Mo deposition on an Mo(110) substrate by thermal ALD with sequential exposures to MoF5 and then Zn(C2H5)2, doses: 10 Pa for 2 s then 100 Pa for 10 s, with 5 s purges / a mean-field microkinetic model on optB88-vdW//rev-vdW-DF2 (worse than guessing on published processes) (remark: this model missed its lab check; no growth of Mo, with solid C favoured; that may be false, as this functional puts deposition too far uphill) / net Mo deposition per ALD cycle at 100 °C: 0.00 atoms/nm² / net Mo deposition per ALD cycle at 200 °C: 0.00 atoms/nm² / net Mo deposition per ALD cycle at 300 °C: 0.00 atoms/nm² / net Mo deposition per ALD cycle at 400 °C: 0.00 atoms/nm²